Computed values

| Crystal | System | Method | Remark | -1/-2 CTL relative to the In₀.₅Ga₀.₅As VBM [eV] | EC − Et (-1/-2, In₀.₅Ga₀.₅As) [eV] | Thermodynamic transition level ε(-1/-2) relative to the valence band maximum of amorphous Al₂O₃ [eV] | Ec − E(-1/-2), amorphous Al₂O₃ [eV] |
|---|---|---|---|---|---|---|---|
| In on Al's site near the interface of Al2O3 on As-terminated In0.5Ga0.5As(001) | 5.1 Å into the amorphous Al2O3 from interface 1, the upper As-terminated (001) face of In0.5Ga0.5As against Al2O3, at a site bonded to 5 O | HSE06 | one site in one model; a metastable level; includes a wider rearrangement of the stack; not converged with the cell's size; this method missed its lab check | 0.36 | 0.16 | 4.22 | 1.22 |